DFT results

Q: What does OFR2 give for a neutral vacant Ti site in MgTiPt6 [P4/mmm] (32-atom cell)?
A: The average DOS within approximately ±0.4 eV of the Fermi level is 0.736 states/eV per atom.

Q: What does LDA give for a neutral N interstitial in Mg9In2Al [P4/mmm] (48-atom cell)?
A: The average DOS within approximately ±0.4 eV of the Fermi level is 0.413 states/eV per atom.

Q: What does SOGGA give for a neutral S antisite on the As site (site 1 of 2) in Y8SiAs4S3 [R-3m] (32-atom cell)?
A: The average DOS within approximately ±0.4 eV of the Fermi level is 0.269 states/eV per atom.

Task: estimate the r²SCAN result for Cu on the Ru site in Ru3Pt [P63/mmc] (1 in 18).
Answer: average DOS within approximately ±0.4 eV of the Fermi level 1.051 states/eV per atom